We ran HISS on a near-interface N vacancy complexed with 2 F atoms at Al2SiO5/GaN(0001) (1.5 Å into the GaN from interface 1, the Ga face, (0001), of GaN against Al2SiO5) (remark: one site in one model; the defect moves or rebonds away from this site; includes a wider rearrangement of the stack; not checked against measurements) and found that its energy gained on binding 2 isolated fluorine atoms, Fermi level at the VBM of GaN is 3.46 eV and its E_bind (positive = bound) referenced to 2 F atoms in vacuum, E_F = (E_VBM + E_CBM)/2 of GaN is 7.52 eV.

We ran DFT (r2SCAN) on a near-interface N vacancy complexed with 2 F atoms at Al2O3/Al0.25Ga0.75N(0001) (1.5 Å into the Al0.25Ga0.75N from interface 1, the Ga face, (0001), of Al0.25Ga0.75N against Al2O3) (remark: one site in one model; the defect moves or rebonds away from this site; a lower state of another sort isn't counted; includes a wider rearrangement of the stack; not checked against measurements) and found that its energy gained on binding 2 isolated fluorine atoms, Fermi level at the VBM of Al0.25Ga0.75N is 6.83 eV.

When an O vacancy with added 2 F near the interface of La-doped HfO2/SiO2 on Si(001) (0.2 Å into the amorphous HfO2 from interface 2, the first interface of SiO2 with HfO2) is calculated with DFT (r2SCAN) (remark: one site in one model; includes a wider rearrangement of the stack; a lower structure may be missing; not checked against measurements), the binding energy w.r.t. 2 gas-phase F atoms (positive when bound), Fermi level at the valence band edge of Si is 9.75 eV, the binding energy w.r.t. 2 gas-phase F atoms (positive when bound), mid-gap Fermi level of Si is 10.51 eV and the binding energy relative to 2 atomic F (positive if bound), E_F = E_VBM + E_g of Si is 11.27 eV.

We ran DFT (r2SCAN) on a regular Si-Si bond with added 2 F near the interface of SiO2 on Si0.75Ge0.25(001) strained to Si (1.5 Å into the Si0.75Ge0.25 from interface 1) (remark: one site in one model; includes a wider rearrangement of the stack; its depth differs with its charge; not checked against measurements) and found that its total energy gain from adding 2 free F atoms, charge state 0 throughout is 9.39 eV, its energy gained on binding 2 isolated fluorine atoms, Fermi level at the VBM of Si0.75Ge0.25 is 9.39 eV, its E_bind (positive = bound) referenced to 2 F atoms in vacuum, E_F = (E_VBM + E_CBM)/2 of Si0.75Ge0.25 is 9.39 eV and its energy gained on binding 2 isolated fluorine atoms, Fermi level at the CBM of Si0.75Ge0.25 is 9.39 eV.